Calculated properties

Compound & Symmetry & Method & Volume-normalised absorption cross-section of a small spherical particle in water over 400–700 nm [μm²/μm³] & Volume-normalised absorption cross-section of a small spherical particle in water over 700–1350 nm [μm²/μm³] \\
\hline
Mg6RhPd5 & Cmmm & r2SCAN & 26 & 5.1 \\
SrCa2F & Fd-3m & r2SCAN+rVV10 & 74 & 14 \\